DFT results

Ga$_{2}$Pt$_{2}$La (P4/nmm) by r2SCAN => volume 20 Å³ per atom
SrZrN2 (I-42d), at 4.5 GPa by PBEsol => volume 16 Å³ per atom